Computed values

r²SCAN predicts that the GeN₂OSi (010) surface (space group Cm, monoclinic) (6.0 Å thick film) has an ionization potential of 6.86 eV. HSE gives the (110) surface of zircon-type LuVO4 (space group I41/amd) (10.0 Å film) an ionization potential of 8.68 eV.